[PBEsol on HSE06 geometries] monoclinic HfO2 in P21/c, monoclinic, Si dopant on a Hf site next to a Nb dopant on a Hf site, charge -2, spin 1/2, about C1 symmetry, nucleus: Nb with 7 O at 2.09 to 2.30 Å, part of the defect and with the most spin (remark: may be spin-contaminated): Voronoi atomic spin population ρ = 1.319 electrons
[PBEsol on HSE06 geometries] GaAs, Ta dopant on a Ga site, charge +1, spin 1/2, about D2d symmetry, nucleus: Ta with 4 As at 2.50 Å, part of the defect and with the most spin: Voronoi atomic spin population ρ = 0.703 electrons
[r2SCAN on HSE06 geometries] ZrHfO4 in Pc, monoclinic, Sc dopant on a Hf site next to an Al dopant on a Hf site, polar orthorhombic phase, Hf and Zr in alternate (001) planes, charge -1, spin 1/2, about C1 symmetry, nucleus: Hf with 7 O at 2.05 to 2.25 Å, 3.65 Å from the atom with the most spin (remark: this charge is never the stable one): Voronoi atomic spin population ρ = -0.001 electrons
[r2SCAN on HSE06 geometries] monoclinic ZrO2 in P21/c, F on O's site next to interstitial F, charge -1, spin 1/2, on the O site with 3 Zr at a mean 2.09 Å, about C1 symmetry, nucleus: F with 3 Zr at 2.24 to 2.52 Å, 1 F at 2.27 Å and 4 O at 2.36 to 2.54 Å, part of the defect, 2.52 Å from the atom with the most spin: Voronoi atomic spin population ρ = 0.016 electrons
[PBEsol on HSE06 geometries] wurtzite AlN in P63mc, Mn on Al's site, charge +1, spin 3/2, about Cs symmetry, nucleus: Mn with 4 N at 1.87 to 1.90 Å, part of the defect and with the most spin: Voronoi atomic spin population ρ = 2.662 electrons
[PBEsol on HSE06 geometries] 4H-SiC in P63mc, O on C's site next to Si on C's site, 4H polytype, charge +1, spin 1/2, on the hexagonal site of C and the quasi-cubic site of C, about Cs symmetry, nucleus: Si with 3 C at 1.87 Å, with the most spin (remark: this charge is never the stable one): Voronoi atomic spin population ρ = 0.400 electrons
[PBEsol on HSE06 geometries] corundum (Al2O3), La dopant on an Al site next to a F dopant on an O site, charge 0, spin 1/2, about C1 symmetry, nucleus: F with 1 Al at 1.75 Å and 1 La at 2.22 Å, part of the defect, 2.72 Å from the atom with the most spin (remark: this charge is never the stable one): Voronoi atomic spin population ρ = 0.118 electrons
[r2SCAN on HSE06 geometries] Si, substitutional Se next to substitutional N, charge 0, spin 1/2, about C3v symmetry, nucleus: Si with 3 Si at 2.33 to 2.35 Å and 1 Se at 2.42 Å, with the most spin, mean of 3 alike (remark: the cell is far too small for this state; sensitive to the k-mesh): Voronoi atomic spin population ρ = 0.062 electrons
[r2SCAN on HSE06 geometries] hexagonal La2O3 in P-3m1, Al on La's site next to Zr on La's site, charge 0, spin 1/2, about Cs symmetry, nucleus: La with 7 O at 2.40 to 2.65 Å, 4.01 Å from the atom with the most spin, mean of 2 alike (remark: this charge is never the stable one): Voronoi atomic spin population ρ = 0.006 electrons
[r2SCAN on HSE06 geometries] cubic C in Fd-3m, cubic, substitutional Pd, charge 0, spin 1, about C3v symmetry, nucleus: C with 3 C at 1.50 to 1.51 Å and 1 Pd at 1.85 Å, 1.85 Å from the atom with the most spin: Voronoi atomic spin population ρ = -0.018 electrons
[DFT-HSE06] cubic Y2O3, F dopant on an O site next to a Ca dopant on an Y site, charge +1, spin 1/2, on the Y site with 6 O at a mean 2.28 Å, about C1 symmetry, nucleus: F with 3 Y at 2.34 to 2.47 Å and 1 Ca at 2.43 Å, part of the defect, 3.65 Å from the atom with the most spin: Voronoi atomic spin population ρ = 0.000 electrons
[PBEsol on HSE06 geometries] Ge, substitutional S next to substitutional B, at the measured lattice, charge 0, spin 1/2, about Cs symmetry, nucleus: Ge with 4 Ge at 2.44 to 2.45 Å, 6.1 Å from the atom with the most spin: Voronoi atomic spin population ρ = 0.021 electrons
[DFT-HSE06] bixbyite In2O3, Ir dopant on an In site, charge +2, spin 1, on the In site with 6 O at a mean 2.18 Å, about Ci symmetry, nucleus: Ir with 6 O at 1.90 to 2.02 Å, part of the defect and with the most spin: Voronoi atomic spin population ρ = 1.258 electrons, spin-up minus spin-down s occupation in the atom's PAW sphere = 0.082 electrons, p-orbital spin population in the atom's PAW sphere = 0.008 electrons, d contribution to the site's PAW-sphere spin magnetisation = 1.270 electrons